First-principles data

At the PET-OMat-S (machine-learned potential) level, Mn7P4 [P-6m2] shows a single-crystal elastic constant C44 of 106.9 GPa, a νH of 0.260, an isotropic aggregate VP of 6.534 km s⁻¹, an isotropic aggregate VS of 3.720 km s⁻¹ and an elastic Debye temperature θD of 538.9 K.

At the PET-OMAD-S (machine-learned potential) level, RbCdBiCl6 [P312] shows a single-crystal elastic constant C44 of 5.74 GPa, a highest Γ-point phonon frequency of the simulation cell of 243.3 1/cm, a νH of 0.342, an isotropic aggregate VP of 2.367 km s⁻¹, an isotropic aggregate VS of 1.161 km s⁻¹ and an elastic Debye temperature θD of 121.1 K.

At the PET-OMat-S (machine-learned potential) level, Ag2PbMnCl6 [R-3] shows a single-crystal elastic constant C44 of 6.04 GPa, a νH of 0.417, an isotropic aggregate VP of 2.973 km s⁻¹, an isotropic aggregate VS of 1.121 km s⁻¹ and an elastic Debye temperature θD of 126.7 K.

According to PET-MAD-S 1.6 (machine-learned potential), LaAu4 [I4/mmm] has a single-crystal elastic constant C44 of 9.36 GPa, a νH of 0.428, an isotropic aggregate VP of 2.898 km s⁻¹, an isotropic aggregate VS of 1.027 km s⁻¹ and an elastic Debye temperature θD of 124.7 K.

According to PET-OMat-S (machine-learned potential), Pt5Ni3 [P4/mmm] has a single-crystal elastic constant C44 of 100.5 GPa and a νH of 0.340.

According to SevenNet-l3i5 (machine-learned potential), NaSrRhF6 [P312] has a single-crystal elastic constant C44 of 31.52 GPa and a νH of 0.324.

At the MACE-MPA-0 (machine-learned potential) level, SrPd3Ga [P4/nmm] shows a single-crystal elastic constant C44 of 32.45 GPa, a highest Γ-point phonon frequency of the simulation cell of 255.8 1/cm, a νH of 0.344, an isotropic aggregate VP of 3.829 km s⁻¹, an isotropic aggregate VS of 1.867 km s⁻¹ and an elastic Debye temperature θD of 228.7 K.

According to PET-OMat-S (machine-learned potential), MnAu3 [I4/mmm] has a single-crystal elastic constant C44 of 47.24 GPa, a νH of 0.406, an isotropic aggregate VP of 3.153 km s⁻¹, an isotropic aggregate VS of 1.257 km s⁻¹ and an elastic Debye temperature θD of 164.3 K.

According to PET-OMat-S (machine-learned potential), Sc5Ru4Pt [P4/mmm] has a single-crystal elastic constant C44 of 41.30 GPa, a νH of 0.343, an isotropic aggregate VP of 4.983 km s⁻¹, an isotropic aggregate VS of 2.436 km s⁻¹ and an elastic Debye temperature θD of 318.2 K.

According to SevenNet-0 (machine-learned potential), VCo2NiSi5 [P3m1] has a single-crystal elastic constant C44 of 10.70 GPa, a νH of 0.447, an isotropic aggregate VP of 6.481 km s⁻¹, an isotropic aggregate VS of 2.009 km s⁻¹ and an elastic Debye temperature θD of 288.9 K.

According to MACE-MPA-0 (machine-learned potential), CaTi2Ir2 [I4/mmm] has a single-crystal elastic constant C44 of 33.35 GPa, a νH of 0.362, an isotropic aggregate VP of 4.298 km s⁻¹, an isotropic aggregate VS of 1.996 km s⁻¹ and an elastic Debye temperature θD of 248.1 K.

According to Stillinger-Weber (force field), Cd4HgS3Se2 [R3m] has a single-crystal elastic constant C44 of 30.73 GPa, a νH of 0.262, an isotropic aggregate VP of 4.241 km s⁻¹, an isotropic aggregate VS of 2.408 km s⁻¹ and an elastic Debye temperature θD of 269.0 K.